Calculated properties

At the r2SCAN+rVV10 level, amorphous Sb27Ge8Se57Te8 (remark: a learned potential made the glass) shows a phonon heat capacity C<sub>v</sub>(500 K) in the harmonic approximation of 0.262 J g⁻¹ K⁻¹ and a phonon heat capacity C<sub>v</sub>(600 K) in the harmonic approximation of 0.263 J g⁻¹ K⁻¹.
According to r2SCAN meta-GGA, amorphous Cu59B21Pd13Zr7 (remark: a learned potential made the glass) has a phonon heat capacity C<sub>v</sub>(100 K) in the harmonic approximation of 0.228 J g⁻¹ K⁻¹, a phonon heat capacity C<sub>v</sub>(150 K) in the harmonic approximation of 0.294 J g⁻¹ K⁻¹, a phonon heat capacity C<sub>v</sub>(200 K) in the harmonic approximation of 0.332 J g⁻¹ K⁻¹, a phonon heat capacity C<sub>v</sub>(250 K) in the harmonic approximation of 0.355 J g⁻¹ K⁻¹, a phonon heat capacity C<sub>v</sub>(300 K) in the harmonic approximation of 0.370 J g⁻¹ K⁻¹ and a phonon heat capacity C<sub>v</sub>(400 K) in the harmonic approximation of 0.387 J g⁻¹ K⁻¹.
According to r2SCAN+rVV10, glassy C<sub>76</sub>H<sub>14</sub>B<sub>10</sub> (mass density 1.926 g cm⁻³) (remark: a learned potential made the glass) has a phonon heat capacity C<sub>v</sub>(500 K) in the harmonic approximation of 1.42 J g⁻¹ K⁻¹ and a phonon heat capacity C<sub>v</sub>(600 K) in the harmonic approximation of 1.61 J g⁻¹ K⁻¹.
According to r2SCAN meta-GGA, amorphous Zr63Ti24Al13 (remark: a learned potential made the glass) has a phonon heat capacity C<sub>v</sub>(100 K) in the harmonic approximation of 0.227 J g⁻¹ K⁻¹, a phonon heat capacity C<sub>v</sub>(150 K) in the harmonic approximation of 0.280 J g⁻¹ K⁻¹, a phonon heat capacity C<sub>v</sub>(200 K) in the harmonic approximation of 0.305 J g⁻¹ K⁻¹, a phonon heat capacity C<sub>v</sub>(250 K) in the harmonic approximation of 0.318 J g⁻¹ K⁻¹, a phonon heat capacity C<sub>v</sub>(300 K) in the harmonic approximation of 0.325 J g⁻¹ K⁻¹ and a phonon heat capacity C<sub>v</sub>(400 K) in the harmonic approximation of 0.333 J g⁻¹ K⁻¹.